A (110) slab of Ti2CN (P4/mmm) (8.5 Å thick film) was studied in PBEsol, where its mean nearest-neighbour distance equals 2.057 angstrom, its film thickness t from the outermost nuclear positions equals 6.497 angstrom and its smallest interatomic separation equals 1.970 angstrom.